Simulation summary

MACE-MPA-0 (machine-learned potential) predicts that MoZn3 in P63/mmc has a volume of 14.4 Å³/atom.
DFT-HSE06 predicts that InGa₆PN₃Sb₃ in #8 has a calculated band gap of 0.00 eV.
LAK gives BaSrTiMnSe6 in P3m1 a magnetic moment of 0.30 μB/atom.
optPBE-vdW gives a Cd_Ag center in RhAgTe₄ in #10 (site fraction 1/4) a density of states within about 0.4 eV of the Fermi level of 0.406 states/eV per atom.
DFT-r2SCAN gives Ir₂AuZn₃ in #10 an elastic Debye temperature of 312.7 K.
DFT-r2SCAN gives a (101) slab of Zr₂TiZn₃ in #123 (film thickness 6.1 Å) a mean distance to the nearest neighbour of 2.761 Å, a distance between the film's outermost nuclei of 5.122 Å and a shortest distance between two atoms of 2.673 Å.
DFT (LDA) predicts that Sb substituting for Te (site 2 of 5) in Hg7Se2Te5 in P1 (1 in 10) has a calculated gap between filled and empty levels of 0.000 eV.
r²SCAN+D3(BJ)-ATM predicts that a (100) slab of BaCaCuO₃ in #12 (film thickness 18.6 Å) has a density of states within about 0.2 eV of the Fermi level of 0.113 states/eV per atom.
DFT-r2SCAN gives Sr₂PdAg in #123 a density of states within about 0.4 eV of the Fermi level of 0.467 states/eV per atom.
DFT-HSE06 gives AcOH in #216 a calculated widest gap near the Fermi level of 4.949 eV and a calculated gap between filled and empty levels of 4.949 eV.
r²SCAN+D3(BJ) gives a neutral Mg vacancy in Ca4Mg in Cc (30-atom cell) a density of states within about 0.4 eV of the Fermi level of 1.077 states/eV per atom.
DFT-HSE06 predicts that a Lu_Pd center in δ-Pd₂Al₃ (site fraction 1/12) has a density of states within about 0.4 eV of the Fermi level of 0.183 states/eV per atom.